With Boltzmann equation in PET-MAD, on a structure that the potential relaxed and DFT didn't, we obtain for K3Ba2Sb3 in I-42m (temperature: 300) a ratio of coherences' conductivity κC to total lattice thermal conductivity at room temperature (Boltzmann equation, machine-learned force field) of 23 %, a relative weight of the four-phonon channel in the scattering of phonons that carry heat, from MLIP-based Boltzmann transport at room temperature of 23 % and a mean free path above which phonons carry half of the heat at room temperature (Boltzmann transport, machine-learned potential) of 11.0 nm.

Calculations on La6MoO12 in R-3 (temperature: 300) with Boltzmann equation in PET-MAD, on a structure that the potential relaxed and DFT didn't yield a ratio of coherences' conductivity κC to total lattice thermal conductivity at room temperature (Boltzmann equation, machine-learned force field) of 22 %, a relative weight of the four-phonon channel in the scattering of phonons that carry heat, from MLIP-based Boltzmann transport at room temperature of 5 % and a mean free path above which phonons carry half of the heat at room temperature (Boltzmann transport, machine-learned potential) of 28.8 nm.

With Boltzmann equation in PET-MAD, on a structure that the potential relaxed and DFT didn't, we obtain for CuZnRhO3 in P3m1 (temperature: 300) a ratio of coherences' conductivity κC to total lattice thermal conductivity at room temperature (Boltzmann equation, machine-learned force field) of 0.0 %, a relative weight of the four-phonon channel in the scattering of phonons that carry heat, from MLIP-based Boltzmann transport at room temperature of 13 % and a mean free path above which phonons carry half of the heat at room temperature (Boltzmann transport, machine-learned potential) of 66.2 nm.

Calculations on ZrSnO4 in Cmmm (temperature: 300, grain: 20) with Boltzmann equation in PET-MAD, on a structure that the potential relaxed and DFT didn't yield a ratio of coherences' conductivity κC to total lattice thermal conductivity at room temperature (Boltzmann equation, machine-learned force field) of 1 %, a relative weight of the four-phonon channel in the scattering of phonons that carry heat, from MLIP-based Boltzmann transport at room temperature of 4 %, a mean free path above which phonons carry half of the heat at room temperature (Boltzmann transport, machine-learned potential) of 54.4 nm and a direction-averaged κL for 20 nm grains at room temperature from the phonon BTE with an MLIP of 9.68 W/(m·K).

With Boltzmann equation in PET-MAD, on a structure that the potential relaxed and DFT didn't, we obtain for Ag2BeSiO4 in C222 (temperature: 300) a ratio of coherences' conductivity κC to total lattice thermal conductivity at room temperature (Boltzmann equation, machine-learned force field) of 2 %, a relative weight of the four-phonon channel in the scattering of phonons that carry heat, from MLIP-based Boltzmann transport at room temperature of 9 % and a mean free path above which phonons carry half of the heat at room temperature (Boltzmann transport, machine-learned potential) of 30.5 nm.

With Boltzmann equation in PET-MAD, on a structure that the potential relaxed and DFT didn't, we obtain for K2Zn2O3 in P2_1/c (temperature: 300) a ratio of coherences' conductivity κC to total lattice thermal conductivity at room temperature (Boltzmann equation, machine-learned force field) of 11 %, a relative weight of the four-phonon channel in the scattering of phonons that carry heat, from MLIP-based Boltzmann transport at room temperature of 17 % and a mean free path above which phonons carry half of the heat at room temperature (Boltzmann transport, machine-learned potential) of 15.4 nm.

Calculations on CsTiReN4 in P6_3 (temperature: 300) with Boltzmann equation in PET-OMAD, on a structure that the potential relaxed and DFT didn't yield a ratio of coherences' conductivity κC to total lattice thermal conductivity at room temperature (Boltzmann equation, machine-learned force field) of 18 %, a relative weight of the four-phonon channel in the scattering of phonons that carry heat, from MLIP-based Boltzmann transport at room temperature of 22 % and a mean free path above which phonons carry half of the heat at room temperature (Boltzmann transport, machine-learned potential) of 4.6 nm.

Calculations on CaBeF4 in I4_1/a (temperature: 300) with Boltzmann equation in PET-MAD, on a structure that the potential relaxed and DFT didn't yield a ratio of coherences' conductivity κC to total lattice thermal conductivity at room temperature (Boltzmann equation, machine-learned force field) of 9 %, a relative weight of the four-phonon channel in the scattering of phonons that carry heat, from MLIP-based Boltzmann transport at room temperature of 7 % and a mean free path above which phonons carry half of the heat at room temperature (Boltzmann transport, machine-learned potential) of 10.7 nm.

With Boltzmann equation in PET-OMAD, on a structure that the potential relaxed and DFT didn't, we obtain for ScTaO4 in C2/m (temperature: 300) a ratio of coherences' conductivity κC to total lattice thermal conductivity at room temperature (Boltzmann equation, machine-learned force field) of 4 %, a relative weight of the four-phonon channel in the scattering of phonons that carry heat, from MLIP-based Boltzmann transport at room temperature of 5 % and a mean free path above which phonons carry half of the heat at room temperature (Boltzmann transport, machine-learned potential) of 39.6 nm.

With Boltzmann equation in PET-OMat, on a structure that the potential relaxed and DFT didn't, we obtain for Cs2K2UO5 in C2 (temperature: 300) a ratio of coherences' conductivity κC to total lattice thermal conductivity at room temperature (Boltzmann equation, machine-learned force field) of 12 %, a relative weight of the four-phonon channel in the scattering of phonons that carry heat, from MLIP-based Boltzmann transport at room temperature of 17 % and a mean free path above which phonons carry half of the heat at room temperature (Boltzmann transport, machine-learned potential) of 10.9 nm.

With Boltzmann equation in PET-MAD, on a structure that the potential relaxed and DFT didn't, we obtain for Ga2GeS5 in Imm2 (temperature: 300) a ratio of coherences' conductivity κC to total lattice thermal conductivity at room temperature (Boltzmann equation, machine-learned force field) of 1 %, a relative weight of the four-phonon channel in the scattering of phonons that carry heat, from MLIP-based Boltzmann transport at room temperature of 12 % and a mean free path above which phonons carry half of the heat at room temperature (Boltzmann transport, machine-learned potential) of 51.3 nm.

Calculations on CaHgSn2O6 in Pmn21 (temperature: 300) with Boltzmann equation in PET-MAD, on a structure that the potential relaxed and DFT didn't yield a ratio of coherences' conductivity κC to total lattice thermal conductivity at room temperature (Boltzmann equation, machine-learned force field) of 20 %, a relative weight of the four-phonon channel in the scattering of phonons that carry heat, from MLIP-based Boltzmann transport at room temperature of 10 % and a mean free path above which phonons carry half of the heat at room temperature (Boltzmann transport, machine-learned potential) of 15.8 nm.